amorphous In-Ga-Zn-O (In:Ga:Zn = 3:1:1), O atom (bonded to 3 In and 1 Zn; 2.81 Å from the defect) at an O vacancy holding one H (charge -1; as H on metal; the missing O was bonded to 2 In and 2 Zn; nearest metals Zn at 1.9 Å, In at 2.2 Å, In at 2.3 Å, Zn at 2.3 Å and Zn at 3.0 Å) by r2SCAN (remark: not checked against measurements; a learned potential made the glass; it may ionize in a larger cell; metals trap two of the electrons, and in HSE06 such forms are almost never as stable as charge +1; without the cell's charged background, about 0.2 eV higher per unit of positive charge; with the core hole its sign may differ) → initial-state O 1s binding-energy shift (relative to its element's mean in the defect-free film) -0.28 eV, initial-state O 1s binding-energy shift (relative to the same atom without the defect) -0.01 eV